[ωB97M-V//r2SCAN+rVV10 with a CCSD(T) cluster correction] α-cristobalite SiO2(101) with an F coverage of 4.9 nm⁻², ligand transfer F* + Hacac → acac* + HF, which hands acac to a top Si atom (originally bonded to 3 O and 1 F), periodic surface cell, 1.63 nm² in area (remark: r2SCAN+rVV10 missed its lab check on barriers): E(TS) − E(adsorbed state) = 1.38 eV, ΔETS (relative to the separated reactants) = 0.81 eV, reverse activation barrier relative to the adsorbed products = 0.55 eV
[RPBE//r2SCAN+rVV10] clean Si(001)-(2×1) under −1.5% biaxial strain, reaction PH3(g) → PH2* + H* (dissociative adsorption) at the two atoms of one dimer (bare Si and bare Si), slab model with a 2.29 nm² lateral cell (remark: r2SCAN+rVV10 missed its lab check on barriers): barrier height referenced to the adsorbed state = 0.68 eV, energy of the transition state above the separated reactants = -0.01 eV, backward reaction barrier = 1.69 eV
[r2SCAN with semicore states] amorphous InGaZnO4 (cooled at 3 K/ps), O atom (bonded to 1 In, 2 Ga and 1 Zn at 1.95 to 2.24 Å), defect-free, quenched sample 3 (remark: such values missed their lab check; a learned potential made the glass): ¹⁷O quadrupole coupling constant (C_Q) = -2.53 MHz
[LAK on r2SCAN geometries] a-In–Ga–Zn–O with cation ratio In:Ga:Zn = 3:1:2, Ga atom (with a share of the trapped electrons; neighbours O at 1.88, 1.89 and 1.94 Å; nearest metal Zn at 2.75 Å; 1.46 Å from the defect) at an O vacancy (charge 0; the missing O was bonded to 2 In, 1 Ga and 1 Zn; nearest metals Ga at 1.5 Å, In at 1.9 Å, Zn at 2.0 Å, In at 2.6 Å and Ga at 3.0 Å) (remark: such values missed their lab check; a learned potential made the glass): ⁷¹Ga C_Q = 11.8 MHz, ηQ = 0.76
[HSE06-D3(BJ)//r2SCAN+rVV10] otherwise chlorine-covered silicon (001)-(2×1) surface with SB steps in the rebonded configuration, reaction H* + H* → H2(g) (recombinative desorption) at two neighbouring rebonded atoms at a step's foot (Ge-H and Ge-H), slab model with a 4.73 nm² lateral cell (remark: not checked against measurements; a state with two lone dangling bonds may have a lower, spin-polarized form): net reaction energy to the desorbed, separated products = 1.74 eV, surface reaction energy excluding product desorption = 1.65 eV, energy cost of desorbing the gaseous product from the surface = 0.09 eV
[rev-vdW-DF2] splitting of adsorbed Al(CH3)2Cl into adsorbed Al(CH3)2 and one chlorine adatom on the Al-terminated (001) face of theta-phase CuAl2 precovered with copper at an areal density of 21.9 atoms/nm², slab area 1.46 × 10⁻¹⁴ cm² per cell (remark: this method missed its lab check on clean surfaces' barriers; the layer has a lower arrangement that the search missed; the barrier may be too high, as the path starts above the reactants' lowest state; the surface itself rearranges; counts from the reactant's rearranged layer; the top may be too high, as its layer is in a higher form than the reactant's; the layer is metastable): transition-state level on the energy profile, with the gas-phase reactant as zero = -0.93 eV, change in apparent activation energy relative to the clean surface, both measured from the gas phase = -0.01 eV
[HSE06 ΔSCF on r2SCAN+rVV10 geometries] TiO2(101) (anatase, clean surface), Cl atom (bonded to Ti of the surface) of the adsorbed product of the step MoO2Cl2 → MoO2Cl* + Cl*, at a coverage of 0.86/nm² (remark: its lab check passed, but had no case like this; the product may have lower forms): Cl 2p3/2 core-electron binding energy (CEBE) from the adsorbate-free substrate's vacuum level on a scale anchored to one measured line = 203.21 eV
[HSE06 on r2SCAN+rVV10 geometries] unsupported 2-cation-layer (001) slab cleaved from ferroelectric o-Hf0.5Zr0.5O2 (Pca21), c as the polar axis, Hf and Zr alternating plane by plane, 26 Å² slab cell with 1 × (F replacing O on its negative face plus F⁻ added on its positive face) (remark: this method missed its lab check; it may have no barrier to the lower form; only metastable; the k-mesh can miss a band edge): bulk-referenced ionization potential of the positively polarized surface = 8.56 eV, bulk-referenced ionization potential of the negatively polarized surface = 8.52 eV
[r2SCAN+rVV10] polar Pca2₁ phase of HfO2 with 6.25 cat.% Y and compensating vacancies on 1.56% of O sites, fully relaxed, one Hf30Y2O63 SQS, uniform shift-across (SA) switching path through Pbcm, O passing through the cation planes: V‡ per cation site = 32.76 Å³, theoretical VBM–CBM gap (at the transition state) = 3.77 eV
[RPBE//rev-vdW-DF2] dissociation of SiCl3N(C(CH3)(NCH3))(CH3)* into Me-amd* and SiCl3* on Si-terminated CoSi2(111), Me-amd: N,N'-dimethylacetamidinate (remark: not checked against measurements; a lower, chelated state may have been missed): reaction energy with each species adsorbed separately = -1.57 eV
[rev-vdW-DF2] Al 2-mer on clean Ge(100) reconstructed p(2×2) with buckled dimers, most favorable adsorption geometry found, cluster unreacted with the surface (remark: the same calculation in r2SCAN+rVV10 missed its lab check; may include a change of the surface itself): Eb/n relative to isolated adatoms (positive = attractive) = 0.63 eV, detachment energy of one atom to an isolated adatom = 1.26 eV, energy per atom relative to the bulk metal = 0.09 eV, binding energy per atom relative to free atoms (positive = bound) = 3.26 eV
[PBEsol (partly with r2SCAN force constants) + T-matrix and Boltzmann transport] cubic BAs in F-43m, interstitial N, charge -1, no free-carrier scattering, 1e20 defects/cm³ (remark: the same calculation in r2SCAN missed its lab check on dopants that give free carriers; from a small supercell, whose images affect the defect strongly; rough, as an atom is too loosely held to be harmonic; rough, as it relaxed to another structure than r2SCAN's; that move may be an artifact of one k-point; rough, as its distortion may be an artifact of one k-point): average rate of phonon scattering by defects at 1.5 THz = 0.15 ns⁻¹, average rate of phonon scattering by defects at 2 THz = 1.1 ns⁻¹, average rate of phonon scattering by defects at 3 THz = 13 ns⁻¹, average rate of phonon scattering by defects at 4 THz = 40 ns⁻¹, average rate of phonon scattering by defects at 6 THz = 43 ns⁻¹, average rate of phonon scattering by defects at 8 THz = 39 ns⁻¹
[harmonic transition-state theory on r2SCAN+rVV10//rev-vdW-DF2] decomposition of surface-bound C2H2 to 2 surface-bound CH fragments on aluminum/cobalt-terminated CoAl(110) (remark: the same calculation in rev-vdW-DF2 missed its lab check on barriers; the slab's lower magnetic state isn't used): log10 kf(200 °C) in s⁻¹ = -4.6, log10 kf(300 °C) in s⁻¹ = -1.5, log10 kf(400 °C) in s⁻¹ = 0.7, log10 of the reverse reaction rate per site in s⁻¹ at unit coverages and 300 °C = 0.7, log10 of the reaction probability per gas-surface collision at 300 °C = 0.0
[RPBE//rev-vdW-DF2] elementary step CCCC* → 2C2* on silicon-terminated PtSi(011) (indexed with b < a < c) (remark: not checked against measurements): reaction energy with each species adsorbed separately = 2.18 eV
[rev-vdW-DF2] dissociation of adsorbed ZnCl into adsorbed Zn and Cl on Rh(111) (remark: this method puts whole depositions too far uphill): reaction energy with each species adsorbed separately = -0.24 eV
[LAK on r2SCAN geometries] amorphous oxide of In and Zn in the atomic ratio 1:3, Zn atom (bonded to 4 O; 2.60 Å from the defect) at interstitial H (charge -1; as H on metal; nearest metals Zn at 1.7 Å, Zn at 1.7 Å, Zn at 2.6 Å, Zn at 2.6 Å and Zn at 2.7 Å) (remark: such values missed their lab check; a learned potential made the glass; usually not the lowest form at this charge; the sign means little, as η is near 1): C_Q(⁶⁷Zn) = 19.4 MHz
[r2SCAN] a-In–Ga–Zn–O with cation ratio In:Ga:Zn = 4:2:3, Ga atom (bonded to 4 O and 1 H; to 4 O without the defect; 2.15 Å from the defect) at interstitial H (charge -1; as H on metal; nearest metals In at 1.8 Å, In at 2.0 Å, Ga at 2.1 Å, In at 2.6 Å and In at 3.5 Å) (remark: not checked against measurements; a learned potential made the glass; usually not the lowest form at this charge; without the cell's charged background, about 0.2 eV higher per unit of positive charge; with the core hole its sign may differ): Ga 1s binding energy shift in the initial-state approximation, relative to the Ga mean in the pristine film = -0.10 eV, initial-state Ga 1s core-level binding energy shift relative to the same atom in the defect-free structure = -0.10 eV
[transition-state theory on PBEsol] Cu/Cu(111), single adatom at an A-type step with alternating Cu and Ti edge atoms (remark: the same calculation in r2SCAN+rVV10 missed its lab check on barriers; the added element's arrangement is assumed): Γ_edge per path for hops along the step foot at 25 °C = 230000 s⁻¹, Γ_edge per path for hops along the step foot at 100 °C = 6.4e+06 s⁻¹, Γ_edge per path for hops along the step foot at 250 °C = 2.8e+08 s⁻¹, Γ_edge per path for hops along the step foot at 400 °C = 2.3e+09 s⁻¹
[r2SCAN+rVV10] a-HfO2 with 6.7 OH/nm², reaction O-H* + ZrCp(NMe2)3 → O-Zr(C5H5)(NMe2)2* + HNMe2 (first ligand exchange), slab model with a 1.19 nm² lateral cell (remark: one patch of a glass that a learned potential made): d(H–N) at the TS (bond formed) = 1.32 angstrom, d(Zr–O) at the TS (bond formed) = 2.09 angstrom, transition-state interatomic distance of the O–H bond broken in the reaction = 1.18 angstrom, transition-state interatomic distance of the Zr–N bond broken in the reaction = 2.30 angstrom, lower bound on the imaginary frequency of the transition state = 774 1/cm
[r2SCAN+rVV10] tetragonal (P42/nmc) Hf0.5Zr0.5O2 with Ca on 3.12% of the cation sites and compensating vacancies on 1.56% of the O sites, clamped to the polar phase's (001) plane at 0% biaxial strain, in its own lowest orientation, one quasi-random Zr16Hf15CaO63 cell (remark: not checked against measurements): shortest pseudocubic lattice parameter = 5.045 angstrom, intermediate-length cell edge in the pseudocubic setting = 5.071 angstrom, longest pseudocubic lattice constant = 5.253 angstrom
[CCSD(T)//ωB97X-D3(BJ)] gas-phase ion-pair formation e⁻ + AuMe(CO) → AuMe⁻ + CO⁺ + e⁻ (remark: not checked against measurements): thermochemical reaction threshold ΔE(0 K) = 14.76 eV
[scalar-relativistic r2SCAN] pair of neutral Be and Os atoms in vacuum, pair energy minus the sum of the isolated-atom energies, lowest state found (remark: not checked against measurements): pair interaction energy at an interatomic distance of 0.45 Å = 661.3 eV, pair interaction energy at an interatomic distance of 0.5 Å = 481.7 eV, pair interaction energy at an interatomic distance of 0.6 Å = 269.9 eV
[ωB97X-D3(BJ)] gaseous WCl5, name: tungsten pentachloride: ZPE correction = 0.182 eV, minimum harmonic frequency ω_min = 49 1/cm, highest normal-mode frequency (harmonic) = 441 1/cm
[B3LYP-D4/C-PCM] intermediate in the aqueous cleavage of the Si-O bond of Si(CH3)3-OSi(OH)3 (a cluster model of a silylated oxide or low-k film) by HF2⁻, 3 further explicit waters, etchant at 1 mol/L, associative path; at this point: adduct: Si–O distance to the leaving group = 1.983 angstrom, Si–F bond distance (new bond) = 1.806 angstrom, angle between the newly bound group and the leaving group at the reaction center = 178 degrees
[HSE06] cubic Sc2O3 in Ia-3, B on Sc's site, on the 24d site with 6 O neighbours at a mean 2.12 Å: lowest thermodynamically stable charge state = -2 e
[rev-vdW-DF2] breakdown of CCHOH already adsorbed on ruthenium (0001) into CHC* and OH* (remark: this method missed its lab check): ETS − EIS, with the adsorbed reactant as initial state = 0.67 eV
[PBE0-D3(BJ)] gaseous CoCp(CO)(N2) (remark: a ground state's spin is unsure): E(triplet) − E(singlet) = 23.4 kJ/mol
[rev-vdW-DF2] H2/Ir(211) (remark: some starts fell apart, so it may be short-lived): internal H-H bond length of the adsorbate = 0.75 angstrom
[optB88-vdW//r2SCAN+rVV10] amorphous MoO3, OH coverage 4.1 nm⁻² (native MoOx model), tetrakis(dimethylamido)hafnium adsorbed on a full inhibitor layer of aniline (bound by aniline + OH* → C6H6N* + H2O; 2.7 per nm²), less one molecule per cell,, 1.46 nm² of surface per supercell (remark: not checked against measurements; one patch of a glass that a learned potential made): molecular adsorption energy (negative if bound) = -1.94 eV
[r2SCAN+rVV10//rev-vdW-DF2] the reaction C2H6* → 2 CH3* on Al-terminated Al3Ta(110) (remark: not checked against measurements): reaction energy with each species adsorbed separately = 0.23 eV
[RPBE on rescaled r2SCAN geometries] Mo in Im-3m, F-O complex (off-center substitutional F at the Mo site, interstitial O), supercell with 108 lattice sites (remark: not checked against measurements; may include binding to the vacancy beside F; the interaction reaches far, so further shells and periodic images may matter): binding energy of the lowest-energy configuration found (positive = attractive) = 2.461 eV
[PBEsol (partly with r2SCAN force constants) + T-matrix and Boltzmann transport] GaAs, tellurium atom occupying an arsenic lattice site, charge state +1, free-carrier scattering neglected (remark: the same calculation in r2SCAN missed its lab check on dopants that give free carriers; the defect's scattering is probably a little low): κL at 300 K with 1 × 10¹⁷ defects/cm³ = 35.9 W m-1 K-1, lattice component of the thermal conductivity at 300 K with 1 × 10¹⁸ defects per cm³ = 35.8 W m-1 K-1, kL (300 K, defect conc. 1e19 cm⁻³) = 34.4 W m-1 K-1, phonon thermal conductivity at 300 K and a defect density of 1 × 10²⁰ cm⁻³ = 27.2 W m-1 K-1, κ_lat(300 K) at a defect concentration of 1×10²¹ cm⁻³ = 14.3 W m-1 K-1